Computed values

Q: What does DFT (r2SCAN) give for ScPd₂Al₂ in C2/m, no. 12?
A: The bare intraband plasma frequency ħω_p is 4.08 eV, the minimum unscreened plasma energy over polarizations is 3.39 eV, the lowest plasmon frequency is 12.81 eV, the solar energy absorption of an opaque layer is 46 %, the luminous transmittance T_lum for a 10 nm thin film is 28 % and the energy width ΔE of the hyperbolic window is 0.00 eV.